Calculated properties

1. reaction Ru(chd)(CO)3* → Ru(cyclo[CH2CHCHCHCHCH])(CO)3* + H* on Ru(0001) precovered with 10.1 O per nm², 1.59 nm² cell, chd: 1,3-cyclohexadiene: RPBE//rev-vdW-DF2 (remark: the clean surface's cell may differ in width; it binds differently on the clean surface; the top lies below the separated reactants or products) change in transition-state energy from the clean surface, with both energies relative to the gas 1.22 eV
2. reaction SiH4* → SiH3* + H* on Ni/Si-terminated NiSi(111) precovered with 1.3 (Cp) per nm², slab cell with a surface area of 1.54 nm²: RPBE//rev-vdW-DF2 (remark: the barrier may be too low, as DFT didn't follow the whole path; the clean surface's cell may differ in width; the clean surface's value is doubtful; it binds differently on the clean surface) change in transition-state energy from the clean surface, with both energies relative to the gas -0.03 eV
3. the reaction Mo(C6H6)2* → Mo(C6H6)* + C6H6* on Mo(110) precovered with 1.7 C6H6 per nm², 1.75 nm² cell: rev-vdW-DF2 (remark: this method missed its lab check on clean surfaces' barriers; the clean surface's value is doubtful; DFT didn't follow the whole path; it binds differently on the clean surface) change in transition-state energy from the clean surface, with both energies relative to the gas -0.09 eV
4. dissociation of adsorbed H2 into 2 adsorbed H atoms on Ir(111) at an EtCp coverage of 2.5 nm⁻², slab cell with a surface area of 1.61 nm²: rev-vdW-DF2 (remark: this method missed its lab check on clean surfaces' barriers; the saddle is mainly another motion than the bond's breaking; the clean surface's cell may differ in width; the clean surface's value is doubtful) change in transition-state energy from the clean surface, with both energies relative to the gas 0.33 eV
5. the reaction H2* → 2 H* on Si-terminated tetragonal MoSi2(112) precovered with 16.9 F per nm², 1.24 nm² cell: RPBE//rev-vdW-DF2 (remark: the barrier may be too high, as the path starts above the reactants' lowest state; the surface itself rearranges; the layer rearranges into a higher form than its reference, and a lower one may exist; may include a further rebuilding of the surface; the saddle is mainly another motion than the bond's breaking; it binds differently on the clean surface) change in transition-state energy from the clean surface, with both energies relative to the gas 0.68 eV
6. reaction AlH3(N(CH3)3)* → AlH2(N(CH3)3)* + H* on Al-terminated θ-CuAl2(001) precovered with 2.2 acac per nm², 1.83 nm² cell, acac: acetylacetonate: RPBE//rev-vdW-DF2 (remark: the layer has a lower arrangement that the search missed; the barrier may be too high, as the path starts above the reactants' lowest state; the layer rearranges into a higher form than its reference, and a lower one may exist; the clean surface's cell may differ in width) change in transition-state energy from the clean surface, with both energies relative to the gas 1.51 eV
7. reaction Ti(N(CH3)2)4* → Ti(CH3NCH2)(N(CH3)2)3* + H* on Si-terminated C54-TiSi2(111) precovered with 8.8 Si per nm², slab cell with a surface area of 1.82 nm²: rev-vdW-DF2 (remark: this method missed its lab check on clean surfaces' barriers; the barrier may be far too high, as the path may not begin at the reactant's lowest pose; the search may have missed a lower arrangement of the layer; the clean surface was searched harder than the layer; it binds differently on the clean surface) change in transition-state energy from the clean surface, with both energies relative to the gas 0.18 eV
8. reaction OH* → H* + O* on Co/Si-terminated CoSi(100) precovered with 15.4 Si per nm², slab cell with a surface area of 1.17 nm²: optB88-vdW//rev-vdW-DF2 (remark: the same calculation in rev-vdW-DF2 missed its lab check on clean surfaces' barriers; the barrier may be too high, as the path starts above the reactants' lowest state; the surface itself rearranges) change in transition-state energy from the clean surface, with both energies relative to the gas -0.42 eV
9. the reaction C2H4* → CH2CH* + H* on Al/Ni-terminated NiAl(110) precovered with 6.4 Al(CH3) per nm², 0.94 nm² cell: optB88-vdW//rev-vdW-DF2 (remark: the same calculation in rev-vdW-DF2 missed its lab check on clean surfaces' barriers; the layer rearranges into a higher form than its reference, and a lower one may exist; only an estimate, as no saddle converged; it binds differently on the clean surface) change in transition-state energy from the clean surface, with both energies relative to the gas 0.80 eV
10. reaction Sc(cyclo[CCHCHCHCH])* → Sc* + cyclo[CCHCHCHCH]* on Al/Sc-terminated Al3Sc(111) precovered with 10.3 N per nm², slab cell with a surface area of 1.16 nm²: r2SCAN+rVV10//rev-vdW-DF2 (remark: the same calculation in rev-vdW-DF2 missed its lab check on clean surfaces' barriers; the barrier may be far too high, as the path may not begin at the reactant's lowest pose; the saddle has no imaginary mode on a rigid slab; the surface itself rearranges; the layer rearranges into a higher form than its reference, and a lower one may exist; may include a further rebuilding of the surface) change in transition-state energy from the clean surface, with both energies relative to the gas -2.63 eV
11. reaction Rh(acac)(CO)2* + O* → Rh(CH3C(O)CHC(CH2)O)(CO)2* + OH* on Rh(111) precovered with 5.1 O per nm², 1.57 nm² cell, acac: acetylacetonate: optB88-vdW//rev-vdW-DF2 (remark: the same calculation in rev-vdW-DF2 missed its lab check on clean surfaces' barriers; the clean surface's cell may differ in width) change in transition-state energy from the clean surface, with both energies relative to the gas 1.30 eV